We ran r2SCAN meta-GGA on VCoSi in Pnma and found that its formation energy from the elements is -0.55 eV atom⁻¹.

When HfTiV4H8 in I-4 is calculated with DFT-LDA (remark: doubtful: it includes the strain energy of another functional's geometry), the formation energy from the elements is -0.46 eV atom⁻¹.

We ran r2SCAN+D3(BJ) on ordered GaTe0.5Se0.5 in P63mc, no. 186 (remark: doubtful: it includes the strain energy of another functional's geometry) and found that its formation energy from the elements is -0.52 eV atom⁻¹.

When H4CdZnO4 in P2/m, no. 10 is calculated with rev-vdW-DF2, the formation energy from the elements is -1.15 eV atom⁻¹.